{"formula": "RhAl", "sg": "No. 221", "case": "random distribution of Ru on the Rh sublattice, 6% of Rh sites, equivalent to 2.8 per 100 total lattice sites", "xc": "DFT-PBEsol", "shortest distance from Ru to the nearest Ru [Å]": 3.01, "shortest distance from Ru to the nearest Rh [Å]": 2.97, "shortest distance from Ru to the nearest Al [Å]": 2.54, "shortest distance from Rh to the nearest Rh [Å]": 2.95, "shortest distance from Rh to the nearest Al [Å]": 2.55, "shortest distance from Al to the nearest Al [Å]": 2.92}